SbTeSe (space group C2/m, monoclinic) by PBEsol -> mean distance from Sb to its 6 nearest neighbours 3.010 Å